Calculated properties

Compound, System, Method, Remark, Result
H2O adsorbed on Rh(111) already carrying 9.9 CO adsorbates per square nanometre, A = 1.01 nm², RPBE//rev-vdW-DF2, the same calculation in rev-vdW-DF2 missed its lab check on clean surfaces, ΔE_ads (negative for stable adsorption) 0.03 eV; change in E_ads with respect to the pristine surface (positive = less strongly bound) 0.10 eV
"H2O at the mono-H-terminated Si(110) surface, one H per topmost Si", "molecular adsorbate, areal density 0.80 nm⁻²", RPBE-D3//r2SCAN+rVV10, not checked against measurements, binding energy to the surface (negative if bound) -0.12 eV
aniline adsorbed on amorphous InGaZnO4 with 6.9 OH per nm², "coverage 0.86 per nm², intact", HSE06-D3//r2SCAN+rVV10, "not checked against measurements; one small patch, and a learned potential made the glass; the surface is metastable, as it has a lower form", binding energy to the surface (negative if bound) -1.20 eV
"Hf(NMe2)4 adsorbed on GaN(0001), with OH on three in four of the top Ga atoms and H2O on the rest", "molecular adsorbate, areal density 0.95 nm⁻²", ωB97M-V//r2SCAN+rVV10, "not checked against measurements; the slab has an unscreened polarization field; the surface is metastable, as it has a lower form; at best metastable, as a reacted form is lower in r2SCAN+rVV10", binding energy to the surface (negative if bound) -0.83 eV
"AlMe2Cl adsorbed on aminated monoclinic HfO2(001), with 3.8 bridging NH2 and 3.8 bridging OH per nm²", "molecular adsorbate, areal density 0.95 nm⁻²", r2SCAN+rVV10, "not checked against measurements; counts from the monomer, though the vapour can be largely dimers; the surface is metastable, as it has a lower form", binding energy to the surface (negative if bound) -2.10 eV
AlCl2F adsorbed on the (110) facet of Al3Ti with Al as the terminating layer, -, RPBE//rev-vdW-DF2, the same calculation in rev-vdW-DF2 missed its lab check, "ΔE_ads (negative for stable adsorption) -1.37 eV; formation energy ΔE_f with respect to solid aluminum and gaseous HCl, HF and H2 -4.48 eV"
Si(OEt)4 adsorbed on α-quartz SiO2(0001) with 9.7 geminal silanols per nm², "molecular adsorbate, areal density 0.70 nm⁻²", rev-vdW-DF2//r2SCAN+rVV10, the same calculation in r2SCAN+rVV10 missed its lab check, binding energy to the surface (negative if bound) -0.74 eV
HfCl4(ads) on bare β-phase Si3N4(0001), "molecular adsorbate, areal density 0.67 nm⁻²", RPA@PBEsol//r2SCAN+rVV10, "not checked against measurements; partly dissociated, with a bond stretched by over 18%; the surface is metastable, as it has a lower form", binding energy to the surface (negative if bound) -5.72 eV
"CoCp2 adsorbed on bare NiSi(010), in the setting Pnma, whose b is the shortest axis", "molecular adsorbate, areal density 0.89 nm⁻²", r2SCAN+rVV10, "not checked against measurements; partly dissociated, with a bond stretched by over 18%; the thin slab distorts; the surface is metastable, as it has a lower form", binding energy to the surface (negative if bound) -1.74 eV
ZnMe2 adsorbed on bare C54-TiSi2(001), "molecular adsorbate, areal density 0.64 nm⁻²", rev-vdW-DF2, "not checked against measurements; the thin slab distorts; the surface is metastable, as it has a lower form", binding energy to the surface (negative if bound) -1.71 eV
"CH3 adsorbed on Ru(0001), with a quarter layer of O in hcp hollows (2×2)", "coverage 0.99 per nm², intact", rev-vdW-DF2, not checked against measurements, binding energy to the surface (negative if bound) -2.07 eV
SF6 adsorbed on bare Ir(111), "coverage 0.98 per nm², intact", rev-vdW-DF2, "the same calculation in r2SCAN+rVV10 missed its lab check; at best metastable, as a reacted form is lower in r2SCAN+rVV10", binding energy to the surface (negative if bound) -0.20 eV
NbCl5 on the bare TiN(100) surface, "molecular adsorbate, areal density 0.86 nm⁻²", vdW-DF2, the same calculation in r2SCAN+rVV10 missed its lab check, binding energy to the surface (negative if bound) -4.00 eV
EtSH adsorbed on bare β-Mo2N(001), "molecular adsorbate, areal density 0.69 nm⁻²", rev-vdW-DF2, "the same calculation in r2SCAN+rVV10 missed its lab check; the surface is metastable, as it has a lower form; at best metastable, as a reacted form is lower in r2SCAN+rVV10", binding energy to the surface (negative if bound) -1.23 eV
N2 adsorbate on a tetragonal MoSi2(112) slab with Si termination and a pre-existing N adlayer of 9.7 atoms nm⁻², A = 1.24 nm², RPBE//rev-vdW-DF2, the same calculation in rev-vdW-DF2 missed its lab check on clean surfaces; the surface itself rearranges; the layer has a lower arrangement that the search missed; may include a further rebuilding of the surface, ΔE_ads (negative for stable adsorption) 0.21 eV; change in E_ads with respect to the pristine surface (positive = less strongly bound) 0.15 eV
AlMe3 adsorbed on bare rutile TiO2(110), "molecular adsorbate, areal density 0.87 nm⁻²", RPBE-D3//r2SCAN+rVV10, "not checked against measurements; partly dissociated, with a bond stretched by over 18%; depends on the slab's thickness; counts from the monomer, though the vapour can be largely dimers; at best metastable, as a reacted form is lower in r2SCAN+rVV10", binding energy to the surface (negative if bound) -1.27 eV